With GGA-PBEsol, we obtain for ScNaTe2 in P-421m a hole mass (harmonic mean over directions) of 0.478 m_e.

With vdW-DF-C09, we obtain for Al3NPAs in Imm2, no. 44 (remark: doubtful) a hole mass (harmonic mean over directions) of 0.314 m_e.

Calculations on Al2Mg2CaSe6 in P1, no. 1 with optPBE-vdW yield a hole mass (harmonic mean over directions) of 1.515 m_e.

With r²SCAN, we obtain for AgTlSnClF5 in P1 (remark: doubtful) a hole mass (harmonic mean over directions) of 7.466 m_e.

With DFT-LDA, we obtain for Al2GaP2As in I-4m2, no. 119 a hole mass (harmonic mean over directions) of 0.253 m_e.

Calculations on Mg2Si2PAs3 in C2, no. 5 with GGA-PBEsol yield a hole mass (harmonic mean over directions) of 0.252 m_e, a shear modulus (Hill average) of 28.11 GPa, a Young's modulus (Hill average) of 73.75 GPa, a Poisson's ratio (Hill average) of 0.312, a longitudinal speed of sound in a polycrystal of 5.572 km/s and a transverse speed of sound in a polycrystal of 2.914 km/s.

Calculations on Y2H2O2SeS in Pm, no. 6 with r²SCAN (remark: doubtful) yield a hole mass (harmonic mean over directions) of 1.000 m_e.

With r²SCAN+D3(BJ), we obtain for Ag2Sc2Sr3O5Se2 in I4/mmm, no. 139 a hole mass (harmonic mean over directions) of 0.826 m_e.

With r²SCAN+D3(BJ)+SOC, we obtain for IrZrP in F-43m, no. 216 a hole mass (harmonic mean over directions) of 0.257 m_e.

With r²SCAN+D4, we obtain for GaAlMg3S6 in R3m, no. 160 a hole mass (harmonic mean over directions) of 0.877 m_e.

With r²SCAN, we obtain for Ga6InAs7 in I-4m2, no. 119 a hole mass (harmonic mean over directions) of 0.109 m_e.

Calculations on MoK2OF5 in I4mm, no. 107 with r²SCAN+D3(BJ)-ATM (remark: doubtful) yield a hole mass (harmonic mean over directions) of 7.103 m_e.